Simulation summary

r2SCAN run on monoclinic HgMgSe4Zn2 (Cm) finished: length of lattice vector a = 15.43 Å, lattice parameter b = 4.133 Å, cell length c = 7.128 Å
r2SCAN run on tetragonal Cr3GaV4 (P4/mmm) finished: length of lattice vector a = 4.145 Å, cell length c = 5.859 Å
r2SCAN run on TiAl2 (I41/amd), Mg substituting for Ti, 5% Mg finished: length of lattice vector a = 3.957 Å, cell length c = 24.19 Å, doped-site bond distance d_avg, averaged over the 12 nearest neighbours = 2.852 Å, volume change per atom = 0.504 %
r2SCAN run on Ir3NiSi2 (Pmc21), Al substituting for Si (next to 9 Ir and 1 Ni), 1 in 8 finished: length of lattice vector a = 3.941 Å, lattice parameter b = 7.492 Å, cell length c = 5.260 Å, doped-site bond distance d_avg, averaged over the 10 nearest neighbours = 2.612 Å, volume change per atom = 0.047 %
r2SCAN run on Pb4Cd3SeTe6 (P-1) finished: length of lattice vector a = 4.464 Å, lattice parameter b = 7.691 Å, cell length c = 13.29 Å
r2SCAN run on MgHf2In3 (P4/mmm) finished: length of lattice vector a = 3.126 Å, cell length c = 13.26 Å, theoretical density = 9.301 g/cm^3, mean NN distance = 3.111 Å, minimum nearest-neighbour distance = 3.097 Å
r2SCAN run on orthorhombic Ba2O3Sr (Immm) finished: length of lattice vector a = 3.815 Å, lattice parameter b = 5.418 Å, cell length c = 11.56 Å, theoretical density = 5.703 g/cm^3, mean NN distance = 2.657 Å, mean separation ⟨d⟩ between strontium and its 6 closest neighbors = 2.645 Å
r2SCAN run on tetragonal LaNNi (P4_2/mmc), Cl replacing N, sublattice concentration 1/8 finished: length of lattice vector a = 3.737 Å, cell length c = 7.377 Å, doped-site bond distance d_avg, averaged over the 2 nearest neighbours = 2.071 Å, volume change per atom = 4.407 %